Calculated properties

We ran MGGAC on RaInO6I (P312) and found that its CBM effective mass is 0.48 mₑ. When Ba3Sr2SnS6 (C2) is calculated with r2SCAN (remark: without LO-TO splitting), the highest Γ-point phonon frequency is 242 1/cm. When AgCuIn (I4mm) (-1.5% biaxial strain in the (100) plane) is calculated with r2SCAN, the atomic volume is 16.8 Å3/atom. We ran AM05 on Ta2Nb2CN (P3m1) (ε_biax = +2% in the (11-20) plane, all other strains zero) and found that its average DOS within approximately ±0.2 eV of the Fermi level is 0.389 states/eV per atom, its strain energy per atom is 19.34 meV atom⁻¹ and its average in-plane stress (tensile positive) is 11.22 GPa.